DFT results

crystal & space group & case & method & result \\
\hline
tetraarsenic trisulfide (As$_{4}$S$_{3}$) & P2$_{1}$3 & temperature: 600, bands: hse06, doping: 21 & Boltzmann transport at a constant relaxation time (r²SCAN's bands fitted to HSE06's, with spin-orbit coupling) & Seebeck coefficient with 10²¹ electrons per cm³ at 600 K from the bands alone -119 μV/K; conductivity mass with 10²¹ electrons per cm³ at 600 K 3.62 mₑ; complexity factor with 10²¹ electrons per cm³ at 600 K 0.5; peak power factor with electrons at 600 K for 10 fs 14.1 μW/(cm K²); peak power factor with electrons at 600 K for 10 fs along the best axis 14.1 μW/(cm K²); ratio of the best axis's peak power factor with electrons at 600 K to the worst axis's at that doping 1.0 \\
Al$_{5}$Au$_{3}$Sc$_{2}$ & Cmc2$_{1}$ & - & r2SCAN meta-GGA & plasma energy in r2SCAN 3.34 eV; resistivity at 300 K of a square wire 8 nm wide in r2SCAN 21.6 μΩ cm; phonon-limited resistivity at 77 K by Ziman's formula in r2SCAN 3.86 μΩ cm; Drude lifetime of the electrons at 300 K in r2SCAN 16.5 fs; rise of the phonon-limited resistivity with temperature at 300 K in r2SCAN 0.374 % per K; ratio of the highest to the lowest resistivity by direction 8.43 \\